* P4O7Se in P-1, (011) surface: r2SCAN+rVV10 surface formation energy 0.20 J/m²
* Au<sub>2</sub>AgBa<sub>2</sub> in C2/m, monoclinic, (112) face: DFT-r2SCAN work function Φ 2.59 eV